Computed values

| Crystal | Space group | Functional | Result |
|---|---|---|---|
| CsSc₂AsS₂ | P-3m1 | r2SCAN+rVV10 | atomic volume 23.8 Å3/atom |
| thallium(I) metaborate | P2₁ | r2SCAN | magnetic moment per atom 0.00 μB/atom |
| SrIn2S4 | Cmcm | r2SCAN+rVV10 | calculated band gap 1.22 eV |
| Ca₂PaSi₆ | P-3m1 | isotropic Eliashberg theory in PBEsol | Tc (isotropic Migdal–Eliashberg) 0.0 K |